Relaxed structures from a DFT study of these cases:
- an O vacancy with added N near the interface of amorphous La2O3 on amorphous SiO2
- an O vacancy near the interface of amorphous La2O3 on amorphous SiO2

They can include metastable forms and reference structures, such as a clean host or a free molecule. Learned potentials proposed many of the starting structures, and made any amorphous part.

A periodic cell (La36NO123Si35, charge +2, net moment 1 μB), relaxed in r2SCAN:
195
Lattice="11 0 0 0 11 0 0 0 26.0342" pbc="T T T"
La 4.938 10.472 0.045
La 1.354 0.892 0.346
O 4.747 5.777 0.275
O 5.83 8.139 0.301
O 0.945 8.19 0.378
O 7.453 10.862 0.638
O 2.767 3.401 0.682
O 10.012 0.467 0.809
La 8.768 3 0.756
O 0.188 3.357 0.902
La 10.296 6.453 0.858
O 3.015 10.494 1.024
La 2.781 7.002 1.374
O 5.989 3.172 1.508
O 8.7 4.948 2.171
La 7.293 8.964 2.435
O 5.352 10.588 2.442
O 0.892 6.052 2.538
O 9.518 8.22 2.51
La 6.285 5.281 2.661
O 1.356 1.093 2.868
O 8.595 2.043 2.867
La 2.296 3.838 3.078
O 3.937 5.578 3.17
La 10.134 0.109 3.261
La 6.43 1.523 3.324
O 2.684 8.289 3.308
La 3.062 10.557 3.372
O 6.329 7.463 3.938
La 0.131 7.537 4.192
La 9.404 4.013 4.295
O 8.018 10.253 4.341
O 6.822 3.924 4.408
O 3.479 2.593 4.633
O 0.387 9.823 4.818
O 0.842 4 4.917
O 10.207 1.715 4.995
La 4.046 7.244 4.951
O 9.446 6.113 5.519
O 6.209 1.3 5.667
La 1.399 1.725 5.66
O 3.053 10.703 5.824
La 7.54 8.388 6.012
La 5.212 3.47 6.072
O 1.709 7.403 6.087
La 8.514 0.931 6.342
O 3.951 5.467 6.454
O 5.378 8.171 6.811
La 1.596 5.18 6.888
La 1.39 9.535 6.974
La 4.945 10.759 7.259
O 8.773 3.022 7.479
O 7.369 10.331 7.572
O 1.557 2.784 7.726
O 10.615 0.122 7.782
La 8.786 5.578 7.821
O 6.343 4.838 8.038
O 8.64 7.856 7.999
O 4.975 2.028 8.188
O 10.958 5.239 8.564
La 4.848 6.461 8.591
O 3.141 9.871 8.573
O 2.872 5.295 9.044
La 10.54 2.681 9.154
La 7.039 2.821 9.174
La 9.22 9.821 9.188
La 3.169 2.878 9.438
O 8.763 1.277 10.05
O 8.647 4.403 10.067
La 1.066 5.915 10.486
O 0.094 8.812 10.467
O 1.059 3.609 10.736
La 2.216 9.932 10.675
O 2.524 1.226 10.95
O 6.097 6.578 10.968
N 3.059 7.433 10.959
O 8.409 9.732 11.444
O 6.503 2.717 11.504
O 4.016 3.843 11.61
O 3.867 8.31 11.596
La 6.367 8.692 11.832
La 7.959 5.22 12.031
La 8.273 1.052 12.263
Si 5.313 3.292 12.428
O 5.778 10.948 12.361
La 1.916 2.611 12.645
O 10.577 6.266 12.619
La 10.175 8.73 12.697
O 10.897 1.465 12.818
La 4.176 6.14 12.826
O 1.438 9.56 12.99
O 1.865 5.115 13.14
O 5.889 4.575 13.226
O 8.725 3.31 13.259
O 8.086 7.538 13.343
O 4.663 2.144 13.419
Si 5.012 0.554 13.632
Si 0.498 5.661 13.819
O 3.557 10.901 13.942
O 5.647 7.692 13.954
O 9.597 10.647 14.035
Si 10.66 0.82 14.299
Si 2.143 10.165 14.293
O 10.695 4.496 14.62
Si 7.109 7.709 14.649
Si 9.412 3.469 14.704
O 1.131 0.323 14.899
O 6.091 0.475 14.851
O 0.903 6.867 14.89
O 10.015 2.036 15.215
O 2.498 8.932 15.294
O 7.35 9.166 15.332
O 3.471 6.366 15.404
O 8.267 4.066 15.709
Si 2.192 7.408 15.722
O 7.447 6.581 15.756
Si 6.708 10.492 15.986
O 5.626 4.796 16.185
Si 7.234 5.114 16.395
Si 4.21 5.445 16.599
O 7.843 0.287 16.81
O 5.466 10.104 16.941
O 3.097 4.327 16.96
O 2.062 7.42 17.334
O 0.971 2.899 17.726
O 4.438 6.458 17.84
O 7.577 5.114 17.988
Si 8.317 1.103 18.112
O 9.921 1.318 18.118
O 7.572 2.537 18.222
Si 2.391 3.519 18.176
Si 3.289 7.464 18.416
Si 5.205 9.847 18.507
O 3.426 2.349 18.579
O 3.9 8.923 18.635
Si 10.766 2.543 18.757
O 9.756 3.808 18.938
Si 8.133 3.901 18.908
O 6.549 9.147 19.125
O 4.894 0.244 19.268
O 2 4.478 19.431
O 7.939 0.33 19.47
Si 3.795 1.311 19.76
O 2.775 6.934 19.826
Si 7.633 9.886 20.083
O 2.468 0.522 20.246
O 0.392 2.15 20.207
O 9.057 9.142 20.325
O 7.596 4.035 20.43
Si 2.527 5.519 20.545
Si 1.128 0.974 21.049
O 4.407 2.207 20.975
O 3.926 4.888 21.066
O 0.078 10.763 21.157
O 0.379 8.172 21.262
Si 10.3 9.371 21.365
O 6.831 10.111 21.467
Si 4.414 3.568 21.838
O 1.526 5.879 21.78
Si 7.454 3.794 22.009
Si 1.379 7.428 22.299
O 2.921 8.007 22.32
O 5.881 3.836 22.441
O 1.652 1.513 22.488
O 8.013 2.336 22.489
O 8.16 4.991 22.823
O 9.62 9.392 22.828
Si 6.336 10.036 22.961
O 3.463 3.388 23.147
O 4.798 9.603 23.226
Si 3.903 8.279 23.553
O 6.401 0.502 23.662
Si 2.455 2.209 23.701
O 0.857 7.717 23.804
O 7.223 8.971 23.79
Si 7.591 1.617 23.888
O 4.902 7.08 23.969
Si 8.809 8.681 23.998
O 9.057 7.102 24.101
Si 8.364 5.638 24.283
O 8.84 0.82 24.566
O 1.317 2.978 24.608
O 3.381 1.367 24.73
O 0.986 10.299 24.735
O 7.051 2.688 24.943
O 3.06 8.608 24.916
Si 1.355 8.787 24.977
O 6.94 5.912 25.061
O 9.287 4.828 25.285
Si 5.629 6.817 25.422
O 9.203 9.297 25.444
La 4.907 3.503 25.577
O 1.398 5.51 25.834
Si 8.871 10.838 25.901
Si 1.374 3.932 25.981

A periodic cell (La36NO123Si35, charge +1), relaxed in r2SCAN:
195
Lattice="11 0 0 0 11 0 0 0 26.0342" pbc="T T T"
La 4.878 10.476 0.112
O 4.715 5.803 0.31
O 5.827 8.155 0.307
La 1.315 0.897 0.389
O 0.915 8.17 0.399
O 7.393 10.886 0.62
O 2.706 3.439 0.723
O 9.951 0.491 0.823
La 8.682 3.024 0.779
O 0.112 3.341 0.893
La 10.227 6.461 0.872
O 2.963 10.502 1.109
La 2.723 6.934 1.439
O 5.911 3.185 1.535
O 8.618 4.978 2.174
O 9.514 8.263 2.522
La 7.261 9.002 2.455
O 5.322 10.592 2.475
O 0.795 6.038 2.571
La 6.185 5.316 2.739
O 1.324 1.171 2.87
O 8.513 2.069 2.875
La 2.287 3.731 3.149
La 10.088 0.197 3.272
O 3.859 5.54 3.277
O 2.608 8.263 3.304
La 6.336 1.558 3.393
La 3.002 10.537 3.477
O 6.292 7.49 3.907
La 0.179 7.626 4.138
La 9.334 4.088 4.312
O 8.077 10.259 4.351
O 6.738 3.965 4.475
O 3.439 2.431 4.694
O 0.63 10.055 4.837
O 10.119 1.785 4.981
O 0.808 3.971 4.96
La 4.036 7.369 5.103
O 9.417 6.179 5.471
O 6.22 1.354 5.686
La 1.244 1.696 5.733
O 3.477 9.812 5.81
O 1.645 7.392 6.024
La 7.718 8.334 5.967
La 5.162 3.47 6.211
La 8.431 1.013 6.375
O 3.866 5.489 6.715
La 1.563 5.197 6.84
O 5.615 8.05 6.843
La 1.465 9.513 6.974
O 8.806 3.114 7.484
O 7.538 10.241 7.509
La 5.095 10.429 7.532
O 10.685 0.338 7.672
O 1.676 2.847 7.658
La 8.813 5.612 7.874
O 8.967 7.908 7.931
O 6.449 4.891 8.047
O 5.145 1.98 8.25
O 0.011 5.112 8.537
O 2.818 10.771 8.479
La 4.961 6.689 8.78
La 10.576 2.654 9.06
La 9.395 9.873 9.126
La 7.052 2.967 9.249
O 2.547 7.13 9.255
La 3.119 2.051 9.367
O 5.025 9.079 9.63
O 8.798 1.321 9.984
O 8.753 4.548 10.149
O 0.22 8.791 10.444
O 1.258 3.412 10.602
La 0.906 5.782 10.581
N 3.068 6.899 10.629
La 2.54 9.504 10.56
O 6.145 6.476 10.983
O 2.651 0.813 11.202
O 8.525 9.742 11.33
O 4.086 3.641 11.39
La 6.391 8.793 11.493
O 6.614 2.679 11.567
La 7.952 5.255 12.132
La 8.35 1.046 12.213
Si 5.32 3.22 12.362
O 5.927 10.94 12.405
La 4.174 6.099 12.53
La 2.014 2.485 12.591
La 10.258 8.728 12.624
O 10.568 6.225 12.656
O 10.904 1.479 12.777
O 1.66 9.39 12.901
O 1.846 5.028 13.065
O 5.784 4.535 13.18
O 8.779 3.292 13.259
O 8.118 7.579 13.261
O 4.662 2.09 13.376
Si 5.1 0.529 13.64
O 5.605 7.73 13.693
Si 0.53 5.6 13.823
O 9.685 10.596 14.004
O 3.708 10.779 13.986
Si 10.722 0.794 14.243
Si 2.256 10.087 14.213
Si 7.032 7.732 14.47
O 1.231 0.286 14.736
Si 9.459 3.429 14.703
O 10.736 4.462 14.664
O 6.155 0.548 14.885
O 0.963 6.81 14.865
O 10.072 1.986 15.2
O 2.505 8.906 15.311
O 7.253 9.138 15.276
O 3.529 6.339 15.363
O 7.316 6.535 15.561
O 8.295 4.051 15.682
Si 2.247 7.364 15.69
Si 6.716 10.486 15.972
O 5.626 4.7 16.179
Si 7.221 5.103 16.31
Si 4.223 5.398 16.554
O 7.877 0.215 16.836
O 3.082 4.303 16.927
O 5.46 10.142 16.931
O 2.094 7.352 17.306
O 0.971 2.864 17.729
O 4.458 6.393 17.819
O 7.594 5.137 17.91
Si 8.309 1.095 18.112
O 9.914 1.304 18.151
O 7.579 2.544 18.174
Si 2.38 3.523 18.159
Si 3.318 7.415 18.383
Si 5.193 9.846 18.484
O 3.422 2.372 18.604
O 3.918 8.881 18.588
Si 10.757 2.546 18.76
Si 8.13 3.923 18.846
O 9.755 3.821 18.893
O 6.544 9.165 19.109
O 4.843 0.223 19.27
O 1.961 4.507 19.39
O 7.894 0.37 19.49
Si 3.765 1.305 19.767
O 2.805 6.93 19.814
Si 7.603 9.913 20.086
O 2.422 0.535 20.243
O 0.366 2.183 20.229
O 9.035 9.181 20.328
O 7.607 4.054 20.382
Si 2.493 5.524 20.525
O 4.383 2.174 20.998
Si 1.099 1.001 21.066
O 3.86 4.848 21.066
O 0.042 10.798 21.187
O 0.356 8.207 21.271
Si 10.27 9.4 21.379
O 6.786 10.104 21.464
Si 4.39 3.549 21.84
O 1.49 5.907 21.754
Si 7.443 3.823 21.965
Si 1.352 7.448 22.303
O 2.894 8.023 22.331
O 5.868 3.862 22.379
O 1.642 1.527 22.503
O 7.996 2.372 22.481
O 8.132 5.024 22.795
O 9.583 9.401 22.837
Si 6.294 10.064 22.964
O 3.477 3.365 23.177
O 4.759 9.626 23.232
O 6.365 0.541 23.629
Si 3.867 8.305 23.571
Si 2.436 2.211 23.732
O 0.832 7.725 23.811
O 7.183 9.004 23.796
Si 7.551 1.654 23.877
O 4.857 7.101 23.992
Si 8.765 8.702 24.01
O 9.001 7.121 24.118
Si 8.313 5.648 24.274
O 8.793 0.852 24.566
O 1.3 2.994 24.621
O 3.339 1.364 24.777
O 0.941 10.296 24.776
O 6.994 2.72 24.929
O 3.026 8.634 24.933
O 6.88 5.906 25.037
Si 1.321 8.784 25.006
O 9.231 4.836 25.276
Si 5.594 6.833 25.441
O 9.163 9.327 25.45
La 4.861 3.521 25.622
O 1.314 5.515 25.851
Si 8.818 10.867 25.902
Si 1.309 3.937 26.006

A periodic cell (La36NO123Si35, charge +2, net moment 1 μB), relaxed in r2SCAN:
195
Lattice="11 0 0 0 11 0 0 0 26.0342" pbc="T T T"
La 4.882 10.499 0.077
O 4.722 5.828 0.323
O 5.836 8.175 0.309
La 1.325 0.913 0.381
O 0.912 8.193 0.39
O 7.404 10.907 0.625
O 2.722 3.458 0.709
O 9.961 0.511 0.822
La 8.696 3.033 0.76
La 10.241 6.476 0.848
O 0.129 3.369 0.901
O 2.97 10.504 1.098
La 2.734 6.994 1.409
O 5.909 3.218 1.534
O 8.627 4.992 2.166
La 7.269 9.022 2.434
O 9.523 8.286 2.53
O 5.33 10.612 2.461
O 0.816 6.064 2.561
La 6.195 5.334 2.729
O 1.335 1.191 2.892
O 8.511 2.08 2.875
La 2.302 3.813 3.108
La 10.092 0.214 3.261
O 3.876 5.592 3.273
O 2.609 8.287 3.309
La 6.321 1.588 3.351
La 3.027 10.553 3.449
O 6.299 7.517 3.918
La 0.184 7.634 4.128
La 9.348 4.103 4.272
O 8.092 10.261 4.364
O 6.751 3.964 4.477
O 3.466 2.503 4.659
O 0.625 10.076 4.83
O 0.828 4.015 4.946
O 10.127 1.818 4.986
La 4.039 7.391 5.084
O 9.39 6.205 5.461
La 1.29 1.744 5.635
O 6.155 1.317 5.671
O 3.476 9.869 5.811
La 7.713 8.328 5.941
O 1.643 7.425 6.059
La 5.165 3.466 6.187
La 8.381 1.008 6.312
O 3.911 5.512 6.698
La 1.601 5.209 6.849
O 5.601 8.077 6.858
La 1.447 9.575 6.936
O 8.75 3.069 7.526
O 7.521 10.258 7.504
La 5.088 10.465 7.501
O 1.762 2.837 7.611
O 10.665 0.349 7.674
La 8.827 5.601 7.834
O 8.922 7.892 7.949
O 6.475 4.936 8.081
O 5.188 2.011 8.275
O 10.979 4.978 8.464
O 2.821 10.822 8.501
La 5.005 6.679 8.734
La 10.601 2.511 8.932
La 9.373 9.864 9.108
O 2.491 6.632 9.233
La 7.077 3.002 9.28
La 3.152 2.11 9.364
O 4.894 9.015 9.695
O 8.803 1.341 10.01
O 8.826 4.711 10.23
O 0.271 8.872 10.384
N 2.915 6.673 10.516
O 1.202 3.331 10.597
La 0.643 5.558 10.598
La 2.544 9.646 10.568
O 6.036 6.463 11.048
O 2.68 0.831 11.208
O 8.528 9.726 11.312
O 4.061 3.65 11.414
La 6.392 8.782 11.506
O 6.611 2.709 11.597
La 8.358 1.045 12.223
La 7.929 5.266 12.203
Si 5.296 3.212 12.381
O 5.919 10.929 12.384
La 1.996 2.466 12.628
La 4.17 6.079 12.607
La 10.27 8.72 12.592
O 10.514 6.204 12.725
O 10.91 1.435 12.783
O 1.694 9.35 12.889
O 1.794 4.982 13.071
O 5.726 4.524 13.23
O 8.095 7.614 13.246
O 8.802 3.285 13.26
O 4.645 2.065 13.373
Si 5.104 0.508 13.634
O 5.592 7.714 13.709
Si 0.506 5.573 13.866
O 9.697 10.543 13.995
O 3.718 10.747 13.977
Si 10.723 0.749 14.249
Si 2.27 10.051 14.216
Si 7.029 7.732 14.482
O 1.238 0.247 14.727
Si 9.457 3.396 14.721
O 10.736 4.426 14.716
O 6.171 0.531 14.864
O 0.967 6.784 14.884
O 10.059 1.939 15.195
O 2.515 8.874 15.31
O 7.24 9.124 15.303
O 3.533 6.315 15.364
O 7.337 6.5 15.524
O 8.279 4.012 15.681
Si 2.25 7.338 15.708
Si 6.715 10.489 15.983
O 5.632 4.692 16.188
Si 7.227 5.085 16.313
Si 4.23 5.384 16.572
O 7.878 0.225 16.834
O 3.086 4.294 16.939
O 5.45 10.168 16.934
O 2.101 7.334 17.319
O 0.97 2.866 17.734
O 4.468 6.393 17.821
O 7.61 5.141 17.905
Si 8.308 1.1 18.117
O 9.914 1.309 18.153
O 7.578 2.549 18.182
Si 2.378 3.521 18.174
Si 3.329 7.412 18.394
Si 5.191 9.853 18.488
O 3.42 2.373 18.623
O 3.92 8.883 18.579
Si 10.758 2.547 18.768
O 9.757 3.822 18.905
Si 8.134 3.927 18.854
O 6.546 9.168 19.099
O 4.845 0.223 19.283
O 1.957 4.515 19.395
O 7.892 0.369 19.491
Si 3.767 1.303 19.782
O 2.821 6.931 19.826
Si 7.604 9.911 20.082
O 0.372 2.184 20.233
O 2.426 0.53 20.258
O 9.035 9.181 20.327
O 7.6 4.07 20.384
Si 2.497 5.525 20.532
O 4.389 2.17 21.015
Si 1.1 1.001 21.072
O 3.863 4.843 21.067
O 0.039 10.802 21.192
O 0.36 8.211 21.266
Si 10.271 9.401 21.376
O 6.783 10.097 21.46
Si 4.395 3.55 21.846
O 1.497 5.913 21.762
Si 7.443 3.839 21.968
Si 1.356 7.458 22.299
O 2.898 8.035 22.333
O 5.87 3.869 22.393
O 1.643 1.531 22.509
O 8.002 2.39 22.484
O 8.13 5.043 22.797
O 9.586 9.4 22.836
Si 6.301 10.067 22.961
O 3.482 3.372 23.186
O 4.764 9.638 23.248
O 6.378 0.546 23.628
Si 3.87 8.314 23.572
Si 2.439 2.216 23.732
O 0.832 7.742 23.807
O 7.187 9.01 23.802
Si 7.557 1.665 23.874
O 4.861 7.111 23.998
Si 8.769 8.712 24.014
O 9.006 7.131 24.146
Si 8.315 5.658 24.276
O 8.803 0.872 24.568
O 1.302 3 24.624
O 3.342 1.37 24.781
O 0.947 10.319 24.773
O 6.997 2.723 24.935
O 3.026 8.645 24.935
O 6.882 5.911 25.048
Si 1.321 8.804 24.995
O 9.236 4.841 25.274
Si 5.603 6.851 25.444
O 9.168 9.344 25.453
La 4.872 3.557 25.595
O 1.329 5.534 25.846
Si 8.828 10.885 25.899
Si 1.321 3.955 25.998

A periodic cell (La36NO123Si35, net moment 1 μB), relaxed in r2SCAN:
195
Lattice="11 0 0 0 11 0 0 0 26.0342" pbc="T T T"
La 4.865 10.504 0.153
O 4.695 5.747 0.304
La 1.372 0.918 0.422
O 5.86 8.068 0.398
O 0.917 8.187 0.389
O 2.683 3.459 0.718
O 7.438 10.881 0.654
O 9.989 0.518 0.807
La 8.672 3.071 0.8
O 0.114 3.395 0.909
La 10.256 6.474 0.872
O 2.93 10.388 1.144
La 2.761 7.002 1.412
O 6.2 3.381 1.521
O 8.694 5.021 2.225
O 9.56 8.289 2.511
La 7.274 9.023 2.468
O 5.356 10.513 2.542
O 0.859 6.071 2.561
La 6.228 5.411 2.711
O 1.333 1.19 2.898
O 8.487 2.036 2.899
La 2.267 3.809 3.119
La 6.255 1.647 3.245
La 10.098 0.198 3.254
O 3.888 5.573 3.272
O 2.616 8.268 3.333
La 3.04 10.541 3.478
O 6.318 7.535 3.971
La 0.202 7.647 4.12
La 9.3 4.093 4.339
O 8.186 10.167 4.439
O 6.731 4.029 4.467
O 3.425 2.518 4.698
O 0.659 10.075 4.833
O 0.784 4.007 4.949
O 10.129 1.786 4.977
La 4.044 7.375 5.105
O 9.385 6.203 5.505
O 6.199 1.374 5.569
La 1.261 1.715 5.665
O 3.486 9.813 5.826
O 1.635 7.4 6.038
La 7.727 8.298 5.969
La 5.161 3.474 6.162
La 8.365 0.99 6.275
O 3.866 5.495 6.727
La 1.565 5.199 6.829
O 5.601 8.039 6.879
La 1.457 9.532 6.961
O 8.779 3.088 7.471
O 7.525 10.265 7.519
La 5.09 10.397 7.542
O 1.691 2.834 7.633
O 10.692 0.332 7.695
La 8.805 5.607 7.885
O 8.923 7.894 8
O 6.443 4.884 8.067
O 5.154 1.951 8.222
O 0.006 5.084 8.523
O 2.82 10.758 8.492
La 4.949 6.666 8.77
La 10.579 2.604 8.986
La 9.376 9.889 9.114
La 7.052 2.944 9.224
La 3.123 2.031 9.336
O 2.527 7.099 9.264
O 5.001 9.067 9.653
O 8.81 1.319 9.998
O 8.744 4.551 10.154
O 0.212 8.801 10.451
O 1.251 3.378 10.58
La 0.89 5.736 10.569
N 3.047 6.872 10.635
La 2.532 9.488 10.554
O 6.129 6.466 10.998
O 2.665 0.798 11.193
O 8.516 9.742 11.335
O 4.083 3.632 11.383
La 6.387 8.782 11.486
O 6.608 2.664 11.555
La 7.944 5.246 12.12
La 8.352 1.042 12.206
Si 5.317 3.208 12.352
O 5.92 10.922 12.413
La 4.167 6.083 12.517
La 2.011 2.463 12.564
La 10.255 8.723 12.607
O 10.564 6.214 12.656
O 10.902 1.462 12.788
O 1.652 9.387 12.907
O 1.834 5.001 13.067
O 5.781 4.518 13.178
O 8.775 3.284 13.261
O 8.112 7.575 13.264
O 4.658 2.079 13.368
Si 5.091 0.519 13.64
O 5.595 7.724 13.696
Si 0.523 5.587 13.82
O 9.68 10.582 14.015
O 3.696 10.779 13.996
Si 2.247 10.079 14.22
Si 10.715 0.781 14.252
Si 7.023 7.726 14.467
Si 9.452 3.421 14.704
O 10.723 4.461 14.674
O 1.221 0.27 14.755
O 6.136 0.54 14.893
O 0.964 6.796 14.864
O 10.065 1.979 15.205
O 2.503 8.895 15.315
O 7.238 9.128 15.286
O 3.527 6.329 15.363
O 7.308 6.528 15.56
O 8.286 4.04 15.685
Si 2.244 7.353 15.688
Si 6.704 10.48 15.975
O 5.621 4.689 16.175
Si 7.214 5.095 16.306
Si 4.221 5.391 16.552
O 7.87 0.214 16.828
O 3.082 4.297 16.932
O 5.458 10.143 16.949
O 2.092 7.339 17.306
O 0.973 2.861 17.715
O 4.461 6.388 17.815
O 7.58 5.134 17.907
Si 8.3 1.092 18.105
O 9.906 1.304 18.131
O 7.57 2.54 18.175
Si 2.376 3.52 18.164
Si 3.317 7.404 18.384
Si 5.185 9.842 18.5
O 3.416 2.369 18.612
O 3.912 8.872 18.586
Si 10.748 2.548 18.734
Si 8.126 3.921 18.84
O 9.752 3.827 18.851
O 6.533 9.162 19.131
O 4.824 0.214 19.286
O 1.949 4.506 19.39
O 7.89 0.362 19.481
Si 3.75 1.303 19.781
O 2.81 6.917 19.814
Si 7.604 9.912 20.098
O 2.398 0.54 20.243
O 0.343 2.191 20.206
O 9.037 9.177 20.32
O 7.631 4.055 20.38
Si 2.483 5.517 20.534
O 4.37 2.165 21.009
Si 1.072 1.018 21.059
O 3.841 4.83 21.076
O 0.018 10.813 21.179
O 0.373 8.228 21.265
Si 10.267 9.404 21.38
O 6.808 10.113 21.482
O 1.472 5.915 21.75
Si 4.387 3.54 21.86
Si 7.455 3.815 21.966
Si 1.357 7.46 22.307
O 2.911 7.998 22.338
O 5.877 3.856 22.35
O 1.598 1.579 22.48
O 8.008 2.357 22.463
O 8.146 5.011 22.797
O 9.57 9.404 22.828
Si 6.291 10.084 22.978
O 3.483 3.352 23.195
O 4.757 9.632 23.206
O 6.352 0.57 23.625
Si 3.879 8.31 23.582
Si 2.4 2.225 23.729
O 0.821 7.758 23.802
O 7.181 9.042 23.83
Si 7.569 1.654 23.874
O 4.878 7.128 24.028
Si 8.762 8.713 24.018
O 8.986 7.131 24.087
Si 8.317 5.651 24.275
O 8.794 0.819 24.546
O 1.276 3.028 24.613
O 3.261 1.323 24.746
O 0.935 10.327 24.782
O 7.049 2.743 24.911
O 3.015 8.65 24.921
O 6.892 5.897 25.037
Si 1.317 8.816 25.003
O 9.256 4.863 25.277
Si 5.596 6.786 25.476
O 9.19 9.326 25.453
La 4.87 3.36 25.715
O 1.321 5.55 25.836
Si 8.849 10.872 25.908
Si 1.302 3.973 25.998

A periodic cell (La36NO123Si35, charge +4, net moment 1 μB), relaxed in r2SCAN:
195
Lattice="11 0 0 0 11 0 0 0 26.0342" pbc="T T T"
Si 1.507 3.93 -0.002
O 4.83 5.81 0.304
O 5.911 8.167 0.257
La 1.462 0.871 0.373
O 1.027 8.2 0.364
O 7.563 10.962 0.626
La 8.896 2.993 0.679
O 2.893 3.379 0.733
O 10.124 0.468 0.822
La 10.455 6.429 0.8
O 0.307 3.427 0.987
O 3.118 10.447 1.01
La 2.909 7.133 1.351
O 6.167 3.222 1.481
O 8.837 4.994 2.145
La 7.429 8.986 2.275
O 5.5 10.619 2.319
O 1.048 6.081 2.527
La 6.423 5.282 2.646
O 9.671 8.354 2.594
O 8.846 2.1 2.859
O 1.5 1.012 3.021
La 2.387 4.006 3.088
La 6.651 1.491 3.172
O 4.08 5.615 3.207
La 10.272 0.042 3.315
O 2.823 8.367 3.337
La 3.341 10.591 3.326
O 6.479 7.502 3.853
O 8.066 10.424 4.139
La 9.556 4.01 4.151
La 0.223 7.476 4.239
O 7.069 3.896 4.428
O 3.529 2.821 4.744
La 4.192 7.267 4.946
O 0.922 4.189 5.033
O 10.358 1.685 5.087
O 0.118 9.669 5.244
O 6.199 1.256 5.507
O 9.387 6.377 5.451
La 1.603 1.825 5.614
La 7.806 8.353 5.769
O 3.123 10.706 5.788
O 1.929 7.351 6.029
La 5.399 3.508 6.085
La 8.464 1.08 6.216
O 5.541 8.367 6.63
O 4.244 5.56 6.689
La 1.922 5.2 7.021
La 1.583 9.46 6.967
La 5.158 10.742 7.1
O 7.765 10.296 7.373
O 9.148 2.863 7.724
La 9.077 5.462 7.655
O 1.899 2.708 7.814
O 6.738 4.731 7.847
O 5.447 2.002 8.149
O 8.009 7.512 8.073
O 0.229 5.823 8.389
La 5.677 6.66 8.434
O 0.165 10.582 8.689
O 3.404 10.662 8.765
O 3.162 6.954 9.224
La 10.866 2.025 9.317
La 7.342 2.937 9.272
La 9.094 9.534 9.277
La 3.453 1.985 9.397
O 8.801 1.178 10.152
O 8.891 4.883 10.207
N 2.836 7.074 10.483
La 1.772 9.825 10.538
La 0.234 5.818 10.643
O 0.791 3.586 10.723
O 10.731 8.37 10.699
O 1.908 1.062 10.867
O 6.031 6.589 10.908
O 3.567 8.087 11.138
O 3.821 3.666 11.376
O 8.166 9.655 11.437
O 6.378 2.717 11.469
La 6.069 8.713 11.808
La 7.77 5.297 12.168
La 8.106 1.008 12.33
Si 5.101 3.26 12.302
O 5.598 10.967 12.397
La 1.688 2.665 12.573
La 3.886 6.106 12.739
O 10.726 1.485 12.897
O 10.198 6.206 12.905
La 9.89 8.67 12.881
O 1.235 9.575 12.886
O 5.558 4.588 13.109
O 1.611 5.194 13.073
O 4.439 2.152 13.333
O 8.57 3.3 13.273
O 7.76 7.541 13.34
Si 4.799 0.582 13.65
O 5.326 7.66 13.892
O 3.335 10.921 13.899
Si 0.298 5.613 13.95
O 9.369 10.66 14.037
Si 1.944 10.129 14.222
Si 10.471 0.798 14.351
Si 6.775 7.727 14.64
Si 9.265 3.429 14.724
O 10.661 4.314 14.673
O 0.902 0.198 14.926
O 5.835 0.552 14.902
O 0.729 6.789 15.017
O 2.352 8.846 15.134
O 7.033 9.217 15.229
O 9.772 1.975 15.273
O 3.319 6.295 15.372
O 8.153 4.174 15.659
Si 2.08 7.373 15.728
O 7.159 6.636 15.767
Si 6.503 10.544 15.995
O 5.5 4.735 16.174
Si 7.082 5.142 16.404
Si 4.095 5.415 16.587
O 7.71 0.288 16.767
O 2.985 4.326 17.006
O 5.327 10.126 17.007
O 2.023 7.498 17.331
O 0.941 2.832 17.766
O 4.374 6.477 17.774
O 7.484 5.12 17.978
Si 8.239 1.1 18.064
O 9.846 1.305 18.076
O 7.504 2.541 18.186
Si 2.352 3.463 18.223
Si 3.244 7.462 18.42
O 3.445 2.326 18.574
Si 5.161 9.831 18.582
O 3.873 8.89 18.744
Si 10.694 2.511 18.756
O 9.697 3.796 18.886
Si 8.074 3.9 18.878
O 6.537 9.127 19.126
O 4.877 0.217 19.369
O 7.893 0.319 19.425
O 1.98 4.368 19.523
Si 3.788 1.32 19.793
O 2.704 6.86 19.79
Si 7.648 9.873 20.052
O 0.278 2.128 20.228
O 2.434 0.576 20.268
O 9.087 9.157 20.297
O 7.569 4.035 20.415
Si 2.508 5.473 20.569
O 4.404 2.229 21
Si 1.093 1.008 21.072
O 3.933 4.907 21.103
O 0.094 10.761 21.211
O 0.403 8.169 21.256
Si 10.319 9.366 21.354
O 6.888 10.093 21.461
O 1.529 5.866 21.815
Si 4.434 3.586 21.861
Si 7.472 3.8 21.996
Si 1.406 7.428 22.286
O 2.961 7.99 22.303
O 1.637 1.572 22.504
O 8.043 2.339 22.466
O 5.906 3.845 22.471
O 8.204 4.989 22.814
O 9.639 9.367 22.822
Si 6.401 10.006 22.947
O 3.507 3.395 23.196
O 4.856 9.589 23.221
Si 3.954 8.26 23.524
O 6.5 0.461 23.678
Si 2.492 2.206 23.713
O 0.897 7.741 23.799
O 7.26 8.927 23.792
Si 7.665 1.613 23.867
O 4.948 7.061 23.963
Si 8.851 8.67 24.006
O 9.119 7.095 24.156
Si 8.424 5.626 24.272
O 8.952 0.873 24.559
O 3.428 1.333 24.72
O 1.387 2.955 24.686
O 1.046 10.324 24.758
O 7.115 2.675 24.931
O 3.118 8.614 24.892
Si 1.418 8.805 24.954
O 6.996 5.883 25.061
O 9.371 4.819 25.264
Si 5.701 6.825 25.404
O 9.239 9.318 25.449
La 5.009 3.554 25.538
O 1.554 5.51 25.858
Si 8.982 10.879 25.884
La 5.01 10.502 25.961
